First-principles data

## amorphous phase of InGaZnO4 (3 K/ps quench), Ga atom (bonded to 4 O; 2.31 Å from the defect) at interstitial H (charge +1; as a hydroxyl; nearest metals Ga at 2.3 Å, Ga at 2.6 Å, In at 2.8 Å, In at 3.1 Å and In at 3.1 Å)
LAK on r²SCAN geometries results
remark: such values missed their lab check; a learned potential made the glass
C_Q(⁷¹Ga): -22.6 MHz

## alpha-quartz SiO2, interstitial Cu atom, most stable geometry for each charge state
DD-r²SCAN results
remark: a doubtful state; not checked against measurements
(+/-) defect level above the top of the valence band: 7.80 eV
dε(+1/-1)/dP, referenced to the VBM: 92 meV/GPa
pressure coefficient of EC − ε(+1/-1): 37 meV/GPa